First-principles data

Task: estimate the a mean-field microkinetic model on rev-vdW-DF2 (worse than guessing on published processes) result for thermal atomic layer deposition of ruthenium on Ru(10-15) with Ru(C6H6)(CHD) as precursor and H2O as co-reactant (doses: 10 Pa for 2 s then 100 Pa for 10 s, with 5 s purges, chd: 1,3-cyclohexadiene) (remark: this model missed its lab check; every site acts as a step edge in the model; the precursor already loosens a ligand as it lands; the model has no sink for the precursor's carbon, so any that stays limits growth; no sign that the precursor is stable; the precursor may go on decomposing, so the real window may end far lower; the film may be impure).
Answer: top of the ALD temperature window over a 50 to 400 °C sweep 300 °C

Q: What does a mean-field microkinetic model on r2SCAN+rVV10//rev-vdW-DF2 (worse than guessing on published processes) give for thermal ALD of Ir on Ir(211) from IrF6, then SiH4 (doses: 10 Pa for 2 s then 100 Pa for 10 s, with 5 s purges) (remark: this model missed its lab check; every site acts as a step edge in the model; some by-products' volatility is assumed)?
A: The top of the ALD temperature window over a 50 to 400 °C sweep is 375 °C.